Computed values

[DFT-r2SCAN] SrBi2O6 (P63/mcm), (0001) facet, terminated by a half layer of Sr, with 3 O beneath, from the bulk band edges: conduction band minimum below the vacuum level = 3.84 eV